Computed values

| compound | space group | case | measured | theory | remark | theoretical band gap [eV] |
|---|---|---|---|---|---|---|
| monoclinic Ga3AlAs4 | Cm | (001) biaxial strain, ε = -0.5% | Ga0.75Al0.25As (alloy, F-43m): band gap 1.81 eV (film, 300 K, direct, reflectivity) | HSE06@PBE | - | 1.52 |
| rhombohedral MnCo | R-3m | - | - | PBE | - | 0.00 |
| tetragonal Ni2AuSn | P4/mmm | (001) biaxial strain, ε = +2.4% | - | PBE | - | 0.00 |
| tetragonal CsCu4As3 | P4/mmm | - | - | PBE | - | 0.00 |
| InGaPAs | R3m | -1.5% biaxial strain in the (0001) plane | - | PBE | doubtful: the gap is so narrow that the bands may be crossed or inverted | 0.13 |
| orthorhombic Pb2SnSSe2 | Immm | - | - | AM05 | doubtful: the gap is so narrow that the bands may be crossed or inverted | 0.11 |
| rhombohedral ScGa2AlO6 | R3 | uniaxially strained by +2.4% along [0001] | - | GW (G₀W₀@PBEsol) | - | 6.02 |
| orthorhombic zirconium silicate (ZrSiO4) | Cmmm | lattice fixed to that of GeSiO4 | unstrained ZrSiO4 (amorphous): band gap 6.0 eV | GLLB-SC | - | 3.92 |